Simulation summary

## MoSeTe in P$\bar{6}$m2
PW91 results
remark: doubtful
hole effective mass m$_h$* harmonically averaged over directions: 0.963 m0

## wurtzite AlN in P63mc, -0.8% biaxial strain in the (0001) plane
SevenNet-l3i5 (machine-learned potential) results
strain energy per atom: 1.911 meV atom⁻¹
mean biaxial stress (tension positive): -3.653 GPa